First-principles data

Crystal & Space group & Case & Theory & Remark & Result \\
\hline
hexagonal lanthanum sesquioxide & - & nickel at the lanthanum position, total magnetization (μB): 2 for q = -1, 1 for q = -2, metastable minimum for q = -2 & DFT-HSE06 & it has rearranged away from the named sites; one vibration describes it poorly; such values missed their lab check & Huang–Rhys S of the final charge state -1 after a vertical transition at the geometry of charge state -2 42; ħω_eff, charge state q = -1, along the -1/-2 configuration coordinate 30 meV; Huang–Rhys S of the final charge state -2 after a vertical transition at the geometry of charge state -1 80; ħω_eff, charge state q = -2, along the -1/-2 configuration coordinate 17 meV \\
alpha-quartz silicon(IV) oxide & P3$_2$21 & hydrogen in an interstitial position next to phosphorus at the silicon position, spin-polarized, total moment 0 μB at charge state +2 and 1 μB at charge state +1 & DFT-r2SCAN & a lower electronic state was found; it has rearranged away from the named sites; one charge is never the lowest (negative U); the pair isn't bound at some charges; one vibration describes it poorly; from an extrapolated curve; such values missed their lab check & Huang–Rhys S of the final charge state +1 after a vertical transition at the geometry of charge state +2 110 \\
β-Ga2O3 & C2/m & Ca on Ga's site next to a vacancy of O, on the O site with 3 Ga neighbours at a mean 1.91 Å and the Ga site with 6 O neighbours at a mean 2.00 Å, net spin 0 μB at charge +1 and 1 μB at charge 0 & DFT-HSE06 & one charge is never the lowest (negative U); one vibration describes it poorly; from an extrapolated curve; such values missed their lab check & Huang–Rhys S of the final charge state 0 after a vertical transition at the geometry of charge state +1 88 \\
zinc-blende GaAs & F-43m & Se on As's site next to a vacancy of As, net spin 0 μB at charge +2 and 1 μB at charge +1 & DFT-r2SCAN & one charge is never the lowest (negative U); the pair isn't bound at some charges; one vibration describes it poorly; such values missed their lab check & Huang–Rhys S of the final charge state +2 after a vertical transition at the geometry of charge state +1 44; ħω_eff, charge state q = +2, along the +2/+1 configuration coordinate 11 meV; Huang–Rhys S of the final charge state +1 after a vertical transition at the geometry of charge state +2 36; ħω_eff, charge state q = +1, along the +2/+1 configuration coordinate 14 meV \\
monoclinic ZrO2 & P21/c & Tc on Zr's site, net spin 1 μB at charge -2 and 2 μB at charge -3 & DD-r2SCAN & the spin is unsure; a lower electronic state was found; one charge is never the lowest (negative U); one vibration describes it poorly; from an extrapolated curve; such values missed their lab check & Huang–Rhys S of the final charge state -3 after a vertical transition at the geometry of charge state -2 80 \\